Simulation summary

r2SCAN+D4 gives C36H22Br3N10 (P-1) (at 0.5 GPa) a magnetization M of 0.0 μB/atom.
BEEF-vdW predicts that paramontroseite vanadium(IV) oxide has a density of states N(E) averaged over approximately E_F ± 0.4 eV of 0.508 states/eV per atom, a spin polarization ratio near the Fermi energy of 95.56 % and a maximum atom-resolved spin moment of 1.050 μ_B.
rVV10 gives C12H8O4S4 (C222_1) an average electron effective mass of 1.82 mₑ.
PBEsol+D3(BJ) gives Sb2AlP2As (I4/mmm) a heat of formation of -0.1 eV per atom.